First-principles data

Task: estimate the DFT-HSE06 result for CsK₂Bi (space group No. 71).
Answer: theoretical band gap 0.9 eV

Task: estimate the r2SCAN+rVV10 result for Sc₄PdNi₂Cu (space group No. 166) ((101̄0)-plane biaxial strain: +1%).
Answer: theoretical band gap 0.0 eV

Task: estimate the DFT-HSE06 result for CuGeNO (space group No. 59).
Answer: theoretical band gap 1.2 eV

Q: What does DFT-HSE06 give for CsGeSbI₆ (space group No. 149)?
A: The theoretical band gap is 3.0 eV.

Q: What does DFT (LDA) give for V₂CdCl₆ (space group No. 12) (remark: not the ground state)?
A: The theoretical band gap is 0.5 eV.

Q: What does PBEsol+DMFT give for CoPt3Si8 (space group Pm-3m)?
A: The theoretical band gap is 0.0 eV.

Q: What does DFT-HSE06 give for orthorhombic perovskite barium titanate (+2.25% shear deformation between [001] and [010])?
A: The theoretical band gap is 3.6 eV.
When unstrained BaTiO3 (P4mm) is measured, the band gap is 3.23 eV.

Task: estimate the DFT-HSE06 result for B-Ta2O5 (space group C2/c).
Answer: theoretical band gap 4.7 eV
In experiments on Ta2O5 (phase not stated), the band gap is 4.0 eV (n-type).

Q: What does DFT-HSE06 give for K₂SrCdNiS₄ (space group No. 8) (remark: doubtful)?
A: The theoretical band gap is 1.6 eV.

Q: What does M06-SX give for Ag2GeSTe2 (space group P3m1)?
A: The theoretical band gap is 0.0 eV.

Q: What does DFT-PBEsol give for La₂Ag₃AuSi₄ (space group No. 21) (at p = 4.5 GPa)?
A: The theoretical band gap is 0.0 eV.

Q: What does RS-DDH give for MnPtO3 (space group R-3)?
A: The theoretical band gap is 1.9 eV.

Q: What does DFT-r2SCAN give for La3GeTe2 (space group P-3m1)?
A: The theoretical band gap is 0.0 eV.

Q: What does evGW@r2SCAN give for Sc₂GaAl₂N₅ (space group No. 160) (cell parameters taken from Sc₂InAl₂N₅)?
A: The theoretical band gap is 2.3 eV.

Q: What does DFT-HSE06 give for thortveitite (scandium disilicate) (space group No. 12) (at p = 12 GPa)?
A: The theoretical band gap is 6.7 eV.

Task: estimate the evGW0@r2SCAN result for PbP₂O₆ (space group No. 12).
Answer: theoretical band gap 6.5 eV